Computed values

We ran r2SCAN meta-GGA on a neutral missing nickel atom (v_Ni) in PdNi2Se2 (#12) (40-atom supercell, referenced to the pure elements) and found that its E_form is 0.47 eV.
We ran TM on a sheet of WReS4 (#2) (2 layers thick) and found that its ionization potential is 5.72 eV.
When Be2HgZn3S6 (#5) is calculated with PET-MAD-S 1.6+D3(BJ) (machine-learned potential), the softest optical mode frequency at q = 0 (negative if unstable) is 51.41 cm^-1.
When Cs3K2NaP3H3 (#146) is calculated with GGA-PBEsol, the Voigt–Reuss–Hill shear modulus is 5.19 GPa, the Young's modulus E in the Hill approximation is 13.63 GPa, the highest Γ-point phonon frequency of the simulation cell is 2134 cm^-1, the energy of mixing ΔE_mix (reference states: CsNaPH and CsKPH, both in space group P3m1) is 0.257 meV/atom, the Poisson's ratio (Voigt–Reuss–Hill average) is 0.312 and the longitudinal acoustic velocity (polycrystalline average) is 2.578 km/s.